cristobalite-like GeSe$_2$ (space group I$\bar{4}$2d), substitutional vanadium impurity at the Ge site | r²SCAN+rVV10 | V site-projected magnetic moment inside the PAW augmentation sphere, defect charge -3 1.81 Bohr magnetons
monoclinic ZrO$_2$, substitutional vanadium impurity at the Zr site | r2SCAN | V site-projected magnetic moment inside the PAW augmentation sphere, defect charge -2 2.52 Bohr magnetons